* chalcostibite CuSbS2 in Pnma: evGW@r2SCAN calculated direct band gap 1.391 eV, median energy of optical transitions 3.722 eV; vs experimental value: smallest direct gap = 1.6 eV (300 K, optical absorption)
* CuGa2PSe2 in I-4m2: r²SCAN formation energy -0.5 eV atom⁻¹
* Ag9Cu3Sn4 in Pm, -3% isotropic strain within the (010) plane: GGA-PBEsol average DOS within approximately ±0.4 eV of the Fermi level 0.252 states/eV per atom, mean in-plane normal stress in the tension-positive convention -4.945 GPa
* TiCuAl in Imma: EAM (force field) polycrystalline shear modulus in the Voigt-Reuss-Hill approximation 29.94 GPa, VRH-averaged elastic modulus E 80.95 GPa, isotropic Poisson ratio (VRH) 0.352, v_L (polycrystal) 5.100 km s⁻¹, isotropic aggregate V_S 2.438 km s⁻¹, Debye temperature from elastic wave velocities 329.5 K